DFT results

Formula & Space group & Case & Theory & Remark & Configurational energy relative to the ordered P-3m1 structure containing 0% unlike pairs [meV/atom] \\
\hline
Ga$_2$TeS & P3m1 & 17% unlike-species pairs, P3m1 ordering & DFT (r2SCAN) & doubtful: it includes the strain energy of another functional's geometry & -0.076 \\
TaPtSe4 & C2/c & - & HSE06+D3(BJ) & doubtful: it includes the strain energy of another functional's geometry & 105.7 \\
ZrTaGaC & P-3m1 & 17% unlike-species pairs, P-3m1 ordering & DFT-PBEsol & doubtful & -17.34 \\
TiNbAlC & P6$_3$mc & - & SevenNet-0 (machine-learned potential) & - & -23.68 \\